First-principles data

Q: What does DFT (r2SCAN) give for a neutral Pd vacancy in PtPdSi (P31m) (27-atom cell, from the pure elements) (remark: doubtful: it includes the strain energy of another functional's geometry)?
A: The ΔE_f is 1.25 eV.

Q: What does PET-OMat-S (machine-learned potential) give for the neutral point defect Si_Sn (site 2 of 5) in Sn5Si (P-3m1, #164) (36-atom simulation cell, Sn-rich chemical potentials)?
A: The ΔE_f is -0.21 eV.

Task: estimate the TPSS result for the neutral point defect Sb_i in GaBSb2 (P-4m2, #115) (32-atom host supercell, chemical potentials taken from the elemental phases) (remark: doubtful: it includes the strain energy of another functional's geometry).
Answer: ΔE_f 2.67 eV

Task: estimate the DFT (PBE) result for the neutral point defect V_O (site 1 of 2) in ZrHfSi2O8 (I-4m2, #119) (36-atom host supercell, chemical potentials taken from the elemental phases) (remark: doubtful).
Answer: ΔE_f 5.64 eV